r2SCAN meta-GGA gives Pb4 Pd1 in Ccce (using the PdSn4 cell parameters) (remark: doubtful) a density of states within about 0.2 eV of the Fermi energy of 0.323 states/eV per atom.
DFT (PBEsol) predicts that Sc2MnAuC in P4/mmm (remark: not the ground state) has a density of states within about 0.2 eV of the Fermi energy of 0.940 states/eV per atom, a near-E_F spin polarization of -34.51 %, an element-resolved orbital moment for the most magnetic element of -0.010 μB, a Hill-averaged shear modulus G_H of 72.84 GPa, a Hill Young's modulus E_H of 167.5 GPa and a single-crystal elastic constant C11 of 235.1 GPa.
MGGAC predicts that Fe1 Ga2 Mn1 Ni4 in P4/mmm (under uniaxial strain of +3% in the [001] direction) has a density of states within about 0.2 eV of the Fermi energy of 0.285 states/eV per atom, a near-E_F spin polarization of 21.22 % and a highest spin moment of any atom of 3.786 μB.
AM05 predicts that Cr1 N2 W1 in Pmm2 ((001) biaxial strain, ε = +1.6%) has a density of states within about 0.2 eV of the Fermi energy of 0.662 states/eV per atom and a Fermi-surface average of v_F of 3.241 10⁵ m/s.
DFT (PBEsol) predicts that Cu3 Ti1 in Fm-3m has a density of states within about 0.2 eV of the Fermi energy of 0.750 states/eV per atom and a Fermi-surface average of v_F of 3.296 10⁵ m/s.
DFT (PBEsol) predicts that Sn5 Zn3 in Pmmm (remark: doubtful) has a density of states within about 0.2 eV of the Fermi energy of 0.403 states/eV per atom.
DFT-LDA gives Ag1 Au2 Sb1 in P4/mmm a density of states within about 0.2 eV of the Fermi energy of 0.390 states/eV per atom.
BLYP gives N2 Te1 Zr2 in P63/mmc a density of states within about 0.2 eV of the Fermi energy of 0.117 states/eV per atom.
HSE06+D3(BJ) predicts that Nb1 S6 Sn2 in C2/m (under uniaxial strain of -3% in the [001] direction) has a density of states within about 0.2 eV of the Fermi energy of 0.120 states/eV per atom.
r2SCAN meta-GGA gives Ba1 Pb2 in P6/mmm a density of states within about 0.2 eV of the Fermi energy of 0.570 states/eV per atom and a Fermi-surface average of v_F of 6.100 10⁵ m/s.
HISS predicts that Cu2 La3 Sn4 in C2/m has a density of states within about 0.2 eV of the Fermi energy of 0.307 states/eV per atom.
r2SCAN meta-GGA gives Al1 Co4 Ti5 in P4/mmm (remark: doubtful) a density of states within about 0.2 eV of the Fermi energy of 0.703 states/eV per atom and a near-E_F spin polarization of 33.96 %.